First-principles data

zinc-blende GaP (F-43m), Re on Ga's site, net spin 1 μB at charge +1 and 0 μB at charge 0 by DFT (r2SCAN) (remark: this method missed its lab check) -> transition level above valence band (+1/0) 0.18 eV, transition level below conduction band (+1/0) 1.67 eV
rutile-phase TiO$_2$ containing 1 Pb in place of Ti and 2 F in place of O per 16 formula units, lowest-energy configuration in the search, zero-stress geometry, symmetry C2, a ≤ b along the parent rutile axes by DFT (PBEsol) (remark: not checked against measurements; the rutile cell can't hold a distortion that may lower it) -> lattice constant a 4.658 Å, lattice constant b 4.658 Å, lattice constant c 3.000 Å, volume per formula unit 32.53 Å³, largest deviation of a cell angle from 90° 1.9 degrees
decomposition of adsorbed Al(CH$_3$)$_3$Cl to adsorbed Al(CH$_3$)$_2$Cl and adsorbed CH$_3$ on the W(110) surface by r2SCAN+rVV10//rev-vdW-DF2 (remark: the same calculation in rev-vdW-DF2 missed its lab check; a bond is so stretched that an adsorbate may be little more than its pieces) -> activation barrier from the adsorbed reactant 0.02 eV
second intermediate formed when HF with H$_3$O⁺ cleaves the Si–N bond of the silicon nitride cluster model SiF$_3$–NHSiF$_3$ in water, 3 further explicit waters, etchant at 1 mol/L, its parts already together, associative path; at this point: adduct by B3LYP-D4/C-PCM -> Si-N distance (bond to the leaving group) 1.985 Å
tetragonal Al$_3$Nb (I4/mmm), Mo$_\text{Nb}$ by RPBE on r2SCAN geometries (remark: not checked against measurements) -> solution energy (against bulk Mo and bulk Nb) 0.46 eV
amorphous indium-zinc oxide (2:1 In:Zn), O atom (bonded to 3 In; 3.07 Å from the defect) at an O vacancy holding one H (charge -1; as H on metal; the missing O was bonded to 3 In; nearest metals In at 1.8 Å, In at 2.1 Å, In at 2.7 Å, In at 3.5 Å and In at 3.6 Å) by HSE06 on r2SCAN geometries (remark: such values missed their lab check; a learned potential made the glass; it may ionize in a larger cell; metals trap two of the electrons, and in HSE06 such forms are almost never as stable as charge +1) -> quadrupole coupling C_Q of ¹⁷O 5.54 MHz
monoclinic HfO$_2$ (P2$_1$/c), Ta$_\text{Hf}$–N$_\text{O}$ complex, O site in a shell of 4 Hf, mean radius 2.20 Å, charge states 0 and -1 with net moments of 0 μB and 1 μB respectively by HISS -> mass-weighted displacement ΔQ between the charge states (0/-1) 1.46 amu^½ Å, largest displacement of an atom between the charge states (0/-1) 0.13 Å
Al(CH3)3 adsorbed on Rh(111) precovered with 2.5 Me-amd per nm², 1.57 nm² cell, Me-amd: N,N'-dimethylacetamidinate by optB88-vdW//rev-vdW-DF2 (remark: the same calculation in rev-vdW-DF2 missed its lab check on clean surfaces; an adsorbed state may be short-lived; the clean surface's cell may differ in width) -> change in adsorption energy from the clean surface (positive if weaker) 0.60 eV